DFT results

crystal  symmetry  method  plasma frequency [eV]  rms Fermi velocity [×10⁵ m/s]  resistivity times mean free path [×10⁻¹⁶ Ω m²]  lowest plasma frequency [eV]  highest plasma frequency [eV]  resistivity times mean free path along best axis [×10⁻¹⁶ Ω m²]
Zr$_{2}$Ni$_{4}$ZnAl  P-3m1, #164  r²SCAN  4.38  3.87  10.6  4.10  4.51  10.1
Fe$_{5}$Co  P-3m1, #164  r²SCAN  5.97  4.79  9.21  5.97  5.97  9.13